Calculations on Cd$_{4}$STe$_{3}$ (space group I-42m) with DFT-HSE06 yield an electron effective mass of 0.11 electron masses.
With r2SCAN+rVV10, we obtain for Br$_{2}$ClLu (space group P1) (remark: doubtful) an electron effective mass of 1.45 electron masses.
Calculations on YNbO4 (space group P2/c) with DFT-r2SCAN yield an electron effective mass of 1.99 electron masses.
With OFR2, we obtain for Hf$_{2}$O$_{6}$Zr (space group Cm) an electron effective mass of 2.22 electron masses.
With DFT (LDA), we obtain for Cs$_{3}$In$_{2}$O$_{6}$Tl (space group C2/m) an electron effective mass of 0.29 electron masses.
With DFT-PBEsol, we obtain for AgAu$_{3}$Li$_{4}$S$_{4}$ (space group C2/m) (remark: doubtful) an electron effective mass of 0.49 electron masses.
Calculations on AuCl$_{3}$Cs$_{4}$ (space group Pm-3m) with DFT-PBEsol yield an electron effective mass of 0.61 electron masses.
Calculations on C$_{7}$Si$_{4}$Ti$_{3}$ (space group R3m) with DFT-HSE06 yield an electron effective mass of 0.78 electron masses.